| Crystal | Symmetry | Functional | Mean atomic volume [A^3/atom] |
|---|---|---|---|
| CdSiP$_{2}$ | I-42d | r2SCAN | 21.2 |